DFT results

Task: estimate the DFT-r2SCAN result for an O atom (bonded to 3 In and 1 Zn; 2.74 Å from the defect) at an O vacancy holding one H (charge +1; as H on metal; the missing O was bonded to 2 In and 2 Zn; nearest metals Zn at 1.8 Å, In at 2.0 Å, In at 2.5 Å, Zn at 2.7 Å and In at 3.5 Å) in amorphous InGaZnO_x (In/Ga/Zn molar ratio 2/1/3) (remark: not checked against measurements; a learned potential made the glass; without the cell's charged background, about 0.2 eV higher per unit of positive charge; with the core hole its sign may differ).
Answer: initial-state O 1s binding-energy shift (relative to its element's mean in the defect-free film) 0.36 eV and initial-state O 1s binding-energy shift (relative to the same atom without the defect) 0.28 eV

Task: estimate the DFT-r2SCAN result for an O atom (bonded to 1 In and 2 Ga; 3.95 Å from the defect) at interstitial H (charge +1; as a hydroxyl; nearest metals Ga at 2.3 Å, In at 2.5 Å, In at 2.5 Å, Ga at 2.6 Å and Ga at 2.8 Å) in amorphous InGaZnO_x (In/Ga/Zn molar ratio 1/4/1) (remark: not checked against measurements; a learned potential made the glass; without the cell's charged background, about 0.2 eV higher per unit of positive charge; with the core hole its sign may differ).
Answer: initial-state O 1s binding-energy shift (relative to its element's mean in the defect-free film) -0.28 eV and initial-state O 1s binding-energy shift (relative to the same atom without the defect) 0.14 eV

Q: What does DFT-r2SCAN give for an O atom (neighbours Ga at 1.81 Å (which has 4 O), Ga at 1.85 Å (4 O), In at 2.15 Å (6 O); 3.62 Å from the defect) at an O vacancy with one H 2.7 Å away (charge -1; as H on metal; the missing O was bonded to 1 In and 2 Ga; the metals nearest to the vacant site are Ga at 0.8 Å, In at 2.3 Å, Ga at 2.8 Å, Ga at 3.2 Å and Ga at 3.5 Å) in non-crystalline In-Ga oxide of metal composition In:Ga = 1:2 (remark: not checked against measurements; a learned potential made the glass; metals trap two of the electrons, and in HSE06 such forms are almost never as stable as charge +1; without the cell's charged background, about 0.2 eV higher per unit of positive charge; with the core hole its sign may differ)?
A: The initial-state O 1s binding-energy shift (relative to its element's mean in the defect-free film) is -0.48 eV and the initial-state O 1s binding-energy shift (relative to the same atom without the defect) is -1.06 eV.

Task: estimate the DFT-r2SCAN result for an O atom (bonded to 3 Ga; 3.20 Å from the defect) at an O vacancy holding one H (charge -1; as H on metal; the missing O was bonded to 3 Ga; nearest metals Ga at 1.7 Å, Ga at 1.9 Å, Ga at 2.1 Å, Ga at 3.1 Å and Ga at 3.3 Å) in glassy Ga2O3 (remark: not checked against measurements; a learned potential made the glass; metals trap two of the electrons; includes a lasting rearrangement of the glass; without the cell's charged background, about 0.2 eV higher per unit of positive charge; with the core hole its sign may differ).
Answer: initial-state O 1s binding-energy shift (relative to its element's mean in the defect-free film) 0.16 eV and initial-state O 1s binding-energy shift (relative to the same atom without the defect) 0.02 eV

Q: What does DFT-r2SCAN give for an O atom (bonded to 4 Zn; 2.82 Å from the defect) at an O vacancy (charge 0; the missing O was bonded to 1 In, 1 Ga and 2 Zn; nearest metals Ga at 1.6 Å, Zn at 1.7 Å, In at 2.1 Å, Zn at 2.6 Å and Ga at 3.3 Å) in amorphous InGaZnO_x (In/Ga/Zn molar ratio 1/1/4) (remark: not checked against measurements; a learned potential made the glass; with the core hole its sign may differ)?
A: The initial-state O 1s binding-energy shift (relative to its element's mean in the defect-free film) is 0.05 eV and the initial-state O 1s binding-energy shift (relative to the same atom without the defect) is 0.10 eV.

Q: What does DFT-r2SCAN give for an O atom (bonded to 3 In; 2.75 Å from the defect) (the lower in shift of 2 such) at interstitial H (charge -1; as H on metal; nearest metals In at 2.1 Å, In at 2.2 Å, In at 2.4 Å, In at 2.5 Å and In at 3.2 Å) in glassy In2O3 (remark: not checked against measurements; a learned potential made the glass; usually not the lowest form at this charge; includes a lasting rearrangement of the glass; without the cell's charged background, about 0.2 eV higher per unit of positive charge; with the core hole its sign may differ)?
A: The initial-state O 1s binding-energy shift (relative to its element's mean in the defect-free film) is -0.45 eV and the initial-state O 1s binding-energy shift (relative to the same atom without the defect) is 0.00 eV.

Q: What does DFT-r2SCAN give for an O atom (bonded to 3 In and 1 Zn; 3.05 Å from the defect) at an O vacancy holding one H (charge -1; as H on metal; the missing O was bonded to 4 In; nearest metals In at 2.0 Å, In at 2.2 Å, In at 2.3 Å, In at 2.6 Å and Zn at 3.5 Å) in non-crystalline In-Zn oxide of metal composition In:Zn = 2:1 (remark: not checked against measurements; a learned potential made the glass; it may ionize in a larger cell; metals trap two of the electrons, and in HSE06 such forms are almost never as stable as charge +1; without the cell's charged background, about 0.2 eV higher per unit of positive charge; with the core hole its sign may differ)?
A: The initial-state O 1s binding-energy shift (relative to its element's mean in the defect-free film) is -0.26 eV and the initial-state O 1s binding-energy shift (relative to the same atom without the defect) is -0.08 eV.

Q: What does DFT-r2SCAN give for an O atom (bonded to 1 Ga and 2 Zn; to 1 Ga and 3 Zn without the defect; 2.46 Å from the defect) at an O vacancy (charge 0; the missing O was bonded to 2 In and 2 Zn; nearest metals In at 1.9 Å, In at 1.9 Å, Zn at 2.2 Å, Zn at 2.3 Å and Ga at 3.4 Å) in a-InGaZnO4 (cooling rate 3 K/ps) (remark: not checked against measurements; a learned potential made the glass; with the core hole its sign may differ)?
A: The initial-state O 1s binding-energy shift (relative to its element's mean in the defect-free film) is -0.44 eV and the initial-state O 1s binding-energy shift (relative to the same atom without the defect) is 0.17 eV.

Task: estimate the DFT-r2SCAN result for an O atom (bonded to 2 Ga and 1 Zn; 3.21 Å from the defect) at an O vacancy with one H 3.7 Å away (charge -1; as H on metal; the missing O was bonded to 1 Ga and 3 Zn; the metals nearest to the vacant site are Ga at 1.3 Å, Ga at 1.7 Å, Zn at 2.3 Å, Zn at 3.3 Å and Zn at 3.4 Å) in amorphous InGaZnO_x (In/Ga/Zn molar ratio 1/3/6) (remark: not checked against measurements; a learned potential made the glass; metals trap two of the electrons, and in HSE06 such forms are almost never as stable as charge +1; without the cell's charged background, about 0.2 eV higher per unit of positive charge; with the core hole its sign may differ).
Answer: initial-state O 1s binding-energy shift (relative to its element's mean in the defect-free film) 0.69 eV and initial-state O 1s binding-energy shift (relative to the same atom without the defect) 0.15 eV

Q: What does DFT-r2SCAN give for an O atom (bonded to 1 In, 1 Ga and 1 Zn; to 2 In, 1 Ga and 1 Zn without the defect; 3.46 Å from the defect) at an O vacancy (charge +2; the missing O was bonded to 3 In and 1 Ga; nearest metals In at 2.4 Å, In at 2.4 Å, In at 2.5 Å, Ga at 2.6 Å and Ga at 2.6 Å) in amorphous InGaZnO_x (In/Ga/Zn molar ratio 2/3/1) (remark: not checked against measurements; a learned potential made the glass; includes a lasting rearrangement of the glass; without the cell's charged background, about 0.2 eV higher per unit of positive charge; with the core hole its sign may differ)?
A: The initial-state O 1s binding-energy shift (relative to its element's mean in the defect-free film) is -0.07 eV and the initial-state O 1s binding-energy shift (relative to the same atom without the defect) is -0.23 eV.

Task: estimate the DFT-r2SCAN result for an O atom (bonded to 3 In; 3.35 Å from the defect) at interstitial H (charge +1; as a hydroxyl; nearest metals In at 2.5 Å, In at 2.6 Å, Zn at 2.6 Å, In at 2.7 Å and Zn at 2.7 Å) in amorphous InGaZnO_x (In/Ga/Zn molar ratio 5/1/3) (remark: not checked against measurements; a learned potential made the glass; without the cell's charged background, about 0.2 eV higher per unit of positive charge; with the core hole its sign may differ).
Answer: initial-state O 1s binding-energy shift (relative to its element's mean in the defect-free film) -0.20 eV and initial-state O 1s binding-energy shift (relative to the same atom without the defect) 0.14 eV

Q: What does DFT-r2SCAN give for an O atom (bonded to 4 In; 3.77 Å from the defect) at interstitial H (charge -1; as a hydroxyl; nearest metals In at 2.5 Å, In at 2.6 Å, In at 2.8 Å, In at 3.0 Å and In at 3.3 Å) in non-crystalline In-Ga oxide of metal composition In:Ga = 3:1 (remark: not checked against measurements; a learned potential made the glass; it may ionize in a larger cell; metals trap two of the electrons, and in HSE06 such forms are almost never as stable as charge +1; without the cell's charged background, about 0.2 eV higher per unit of positive charge; with the core hole its sign may differ)?
A: The initial-state O 1s binding-energy shift (relative to its element's mean in the defect-free film) is -0.67 eV and the initial-state O 1s binding-energy shift (relative to the same atom without the defect) is 0.11 eV.

Q: What does DFT-r2SCAN give for an O atom (bonded to 3 Ga; 2.47 Å from the defect) at an O vacancy (charge 0; the missing O was bonded to 2 Ga and 2 Zn; nearest metals Zn at 1.6 Å, Zn at 1.6 Å, Ga at 1.9 Å, Ga at 2.5 Å and Ga at 3.5 Å) in amorphous Ga-Zn oxide (Ga:Zn = 2:1) (remark: not checked against measurements; a learned potential made the glass; with the core hole its sign may differ)?
A: The initial-state O 1s binding-energy shift (relative to its element's mean in the defect-free film) is -0.38 eV and the initial-state O 1s binding-energy shift (relative to the same atom without the defect) is 0.24 eV.

Q: What does DFT-r2SCAN give for an O atom (bonded to 2 Ga and 1 Zn; 2.37 Å from the defect) at an O vacancy (charge +2; the missing O was bonded to 3 Ga; nearest metals Ga at 1.8 Å, Ga at 2.4 Å, Ga at 2.6 Å, Ga at 2.9 Å and Ga at 3.3 Å) in non-crystalline Ga-Zn oxide of metal composition Ga:Zn = 5:1 (remark: not checked against measurements; a learned potential made the glass; includes a lasting rearrangement of the glass; without the cell's charged background, about 0.2 eV higher per unit of positive charge; with the core hole its sign may differ)?
A: The initial-state O 1s binding-energy shift (relative to its element's mean in the defect-free film) is 0.07 eV and the initial-state O 1s binding-energy shift (relative to the same atom without the defect) is 0.28 eV.

Task: estimate the DFT-r2SCAN result for an O atom (bonded to 2 Ga and 1 Zn; 3.41 Å from the defect) at an O vacancy holding two H (charge 0; as two H on metals; the missing O was bonded to 2 Ga and 1 Zn; nearest metals Ga at 1.8 Å, Zn at 2.0 Å, Zn at 3.0 Å, Zn at 3.1 Å and Ga at 3.2 Å) in non-crystalline Ga-Zn oxide of metal composition Ga:Zn = 1:1 (remark: not checked against measurements; a learned potential made the glass; includes a lasting rearrangement of the glass; with the core hole its sign may differ).
Answer: initial-state O 1s binding-energy shift (relative to its element's mean in the defect-free film) -0.45 eV and initial-state O 1s binding-energy shift (relative to the same atom without the defect) 0.07 eV

Task: estimate the DFT-r2SCAN result for an O atom (bonded to 2 Ga and 1 Zn; 3.54 Å from the defect) at interstitial H (charge -1; as H on metal; nearest metals Zn at 1.7 Å, Zn at 1.7 Å, Zn at 2.6 Å, Ga at 2.7 Å and Zn at 2.7 Å) in non-crystalline Ga-Zn oxide of metal composition Ga:Zn = 1:2 (remark: not checked against measurements; a learned potential made the glass; usually not the lowest form at this charge; without the cell's charged background, about 0.2 eV higher per unit of positive charge; with the core hole its sign may differ).
Answer: initial-state O 1s binding-energy shift (relative to its element's mean in the defect-free film) 0.07 eV and initial-state O 1s binding-energy shift (relative to the same atom without the defect) -0.04 eV

Task: estimate the DFT-r2SCAN result for an O atom (bonded to 3 In; 2.99 Å from the defect) at interstitial H (charge -1; as H on metal; nearest metals In at 1.8 Å, In at 2.3 Å, In at 2.4 Å, In at 3.6 Å and In at 3.7 Å) in non-crystalline In-Zn oxide of metal composition In:Zn = 5:1 (remark: not checked against measurements; a learned potential made the glass; usually not the lowest form at this charge; includes a lasting rearrangement of the glass; without the cell's charged background, about 0.2 eV higher per unit of positive charge; with the core hole its sign may differ).
Answer: initial-state O 1s binding-energy shift (relative to its element's mean in the defect-free film) 0.03 eV and initial-state O 1s binding-energy shift (relative to the same atom without the defect) 0.14 eV

Q: What does DFT-r2SCAN give for an O atom (bonded to 1 In, 1 Ga and 2 Zn; 2.88 Å from the defect) at interstitial H (charge +1; as a hydroxyl; nearest metals Ga at 2.3 Å, Ga at 2.4 Å, Zn at 2.5 Å, Zn at 2.9 Å and Ga at 3.1 Å) in amorphous In-Ga-Zn oxide (In:Ga:Zn = 1:3:2) (remark: not checked against measurements; a learned potential made the glass; includes a lasting rearrangement of the glass; without the cell's charged background, about 0.2 eV higher per unit of positive charge; with the core hole its sign may differ)?
A: The initial-state O 1s binding-energy shift (relative to its element's mean in the defect-free film) is -0.10 eV and the initial-state O 1s binding-energy shift (relative to the same atom without the defect) is -0.04 eV.

Q: What does DFT-r2SCAN give for an O atom (bonded to 4 Zn; 2.94 Å from the defect) at interstitial H (charge -1; as a hydroxyl; nearest metals Zn at 2.3 Å, Zn at 2.3 Å, Ga at 2.4 Å, Zn at 2.4 Å and Zn at 2.6 Å) in non-crystalline Ga-Zn oxide of metal composition Ga:Zn = 1:5 (remark: not checked against measurements; a learned potential made the glass; it may ionize in a larger cell; metals trap two of the electrons, and in HSE06 such forms are almost never as stable as charge +1; without the cell's charged background, about 0.2 eV higher per unit of positive charge; with the core hole its sign may differ)?
A: The initial-state O 1s binding-energy shift (relative to its element's mean in the defect-free film) is 0.32 eV and the initial-state O 1s binding-energy shift (relative to the same atom without the defect) is -0.22 eV.

Q: What does DFT-r2SCAN give for an O atom (bonded to 1 In and 2 Ga; 3.55 Å from the defect) at an O vacancy (charge +2; the missing O was bonded to 2 In and 1 Ga; nearest metals Ga at 2.0 Å, In at 2.3 Å, In at 2.5 Å, Ga at 2.7 Å and In at 3.0 Å) in non-crystalline In-Ga oxide of metal composition In:Ga = 2:1 (remark: not checked against measurements; a learned potential made the glass; without the cell's charged background, about 0.2 eV higher per unit of positive charge; with the core hole its sign may differ)?
A: The initial-state O 1s binding-energy shift (relative to its element's mean in the defect-free film) is -0.26 eV and the initial-state O 1s binding-energy shift (relative to the same atom without the defect) is -0.16 eV.

Task: estimate the DFT-r2SCAN result for an O atom (bonded to 1 In, 1 Ga and 1 Zn; 3.29 Å from the defect) at an O vacancy (charge 0; the missing O was bonded to 2 In and 1 Zn; nearest metals In at 1.8 Å, Zn at 2.0 Å, In at 2.1 Å, In at 3.5 Å and Ga at 3.5 Å) in amorphous InGaZnO_x (In/Ga/Zn molar ratio 4/2/3) (remark: not checked against measurements; a learned potential made the glass; with the core hole its sign may differ).
Answer: initial-state O 1s binding-energy shift (relative to its element's mean in the defect-free film) -0.19 eV and initial-state O 1s binding-energy shift (relative to the same atom without the defect) 0.06 eV

Task: estimate the DFT-r2SCAN result for an O atom (bonded to 2 In and 1 Ga; 2.88 Å from the defect) at an O vacancy with one H 2.8 Å away (charge -1; as H on metal; the missing O was bonded to 3 Ga; the metals nearest to the vacant site are Ga at 1.5 Å, Ga at 1.7 Å, Ga at 2.2 Å, Ga at 3.2 Å and Ga at 3.3 Å) in non-crystalline In-Ga oxide of metal composition In:Ga = 1:5 (remark: not checked against measurements; a learned potential made the glass; metals trap two of the electrons, and in HSE06 such forms are almost never as stable as charge +1; without the cell's charged background, about 0.2 eV higher per unit of positive charge; with the core hole its sign may differ).
Answer: initial-state O 1s binding-energy shift (relative to its element's mean in the defect-free film) -0.21 eV and initial-state O 1s binding-energy shift (relative to the same atom without the defect) -0.34 eV

Task: estimate the DFT-r2SCAN result for an O atom (bonded to 4 In; 2.75 Å from the defect) at an O vacancy (charge +2; the missing O was bonded to 4 In; nearest metals In at 2.3 Å, In at 2.4 Å, In at 2.5 Å, In at 2.6 Å and Ga at 3.5 Å) in amorphous InGaZnO_x (In/Ga/Zn molar ratio 3/1/2) (remark: not checked against measurements; a learned potential made the glass; without the cell's charged background, about 0.2 eV higher per unit of positive charge; with the core hole its sign may differ).
Answer: initial-state O 1s binding-energy shift (relative to its element's mean in the defect-free film) 0.22 eV and initial-state O 1s binding-energy shift (relative to the same atom without the defect) 0.39 eV

Task: estimate the DFT-r2SCAN result for an O atom (bonded to 2 Ga and 1 Zn; 3.37 Å from the defect) at an O vacancy with one H 2.2 Å away (charge -1; as H on metal; the missing O was bonded to 2 Ga and 1 Zn; the metals nearest to the vacant site are Ga at 1.6 Å, Zn at 1.7 Å, Ga at 2.7 Å, Zn at 3.1 Å and Zn at 3.2 Å) in amorphous InGaZnO_x (In/Ga/Zn molar ratio 1/1/2) (remark: not checked against measurements; a learned potential made the glass; metals trap two of the electrons, and in HSE06 such forms are almost never as stable as charge +1; includes a lasting rearrangement of the glass; without the cell's charged background, about 0.2 eV higher per unit of positive charge; with the core hole its sign may differ).
Answer: initial-state O 1s binding-energy shift (relative to its element's mean in the defect-free film) 0.01 eV and initial-state O 1s binding-energy shift (relative to the same atom without the defect) -0.55 eV